DFT results

compound & symmetry & case & method & remark & result \\
\hline
orthorhombic TaNb$_{2}$W$_{2}$Mo & #65 & (100)-oriented surface, 9.6-Å-thick slab & optPBE-vdW & - & work function Φ 4.12 eV \\
orthorhombic CoNi$_{2}$B & #63 & - & r2SCAN & doubtful: it includes the strain energy of another functional's geometry & formation energy -0.15 eV per atom \\
tetragonal MgSc$_{2}$Pd$_{3}$ & #123 & - & r2SCAN & - & bulk modulus 112 GPa \\
monoclinic VOF$_{3}$ & #14 & ultrathin sheet, 1 layer thick & r2SCAN+D3(BJ) & - & E$_{vac}$ − E$_{CBM}$ 6.37 eV \\
cubic MoCo$_{2}$Al & #225 & neutral antisite Co on the Mo sublattice, 32-atom supercell & PBEsol & - & mean radial displacement of the defect's first coordination shell (positive outward) 0.002 Å; maximum displacement of a host atom from its unrelaxed position 0.042 Å \\
tetragonal Nb$_{5}$W$_{3}$ & #123 & neutral antisite W on the Nb sublattice (site 2 of 3), 32-atom supercell & PBEsol & - & electronic DOS in a window of about ±0.4 eV centered on the Fermi energy 0.849 states/eV per atom \\
trigonal ordered Sn$_{0.5}$Ge$_{0.25}$Si$_{0.25}$ & #164 & - & r2SCAN & - & formation energy 0.21 eV per atom \\
hexagonal BaPdAg & #187 & Ag-site Pt, on 1 of 12 sublattice sites & r2SCAN & - & a 4.666 Å; lattice parameter c 4.382 Å; doped-site bond distance d$_{avg}$, averaged over the 3 nearest neighbours 2.644 Å; change in average atomic volume -0.664 % \\
hexagonal Mg$_{3}$Y$_{3}$CuSi$_{2}$ & #189 & neutral antisite Cu on the Y sublattice, 27-atom supercell & OFR2 & - & electronic DOS in a window of about ±0.4 eV centered on the Fermi energy 0.353 states/eV per atom \\
MgNbIrNi & F-43m & - & r2SCAN & - & electronic DOS in a window of about ±0.4 eV centered on the Fermi energy 0.809 states/eV per atom \\
trigonal NbSn$_{3}$S$_{7}$Se & #156 & Sn-site Ga (site 3 of 3), on 1 of 9 sublattice sites & r2SCAN+SOC & doubtful: it includes the strain energy of another functional's geometry & energy of substitution 0.72 eV \\
Ge2Te & P21/m & - & rVV10 & - & volume per atom 29.2 A^3/atom \\
tetragonal Co$_{2}$B & #140 & B-site F, on 1 of 8 sublattice sites & r2SCAN & - & electronic DOS in a window of about ±0.4 eV centered on the Fermi energy 0.763 states/eV per atom; spin polarization P close to the Fermi level -59.34 %; total spin magnetic moment of the cell 22.7 μB; largest local spin magnetic moment μ$_{spin}$ 1.733 μB \\
monoclinic CaMg$_{2}$Al$_{2}$N$_{4}$ & #8 & - & MS2 & - & median of the energy distribution of optical transitions 7.141 eV \\
HfSSe & - & neutral vacancy on the Hf sublattice (next to 2 S and 4 Se) in a sheet, 36-atom supercell & r2SCAN & - & E$_{vac}$ − E$_{CBM}$ 5.04 eV \\
Sn2Ge3SeTe4 & Cm & - & HSE06 & - & calculated largest spacing between adjacent energy levels near the Fermi level 0.557 eV; calculated electronic gap between occupied and empty levels 0.557 eV \\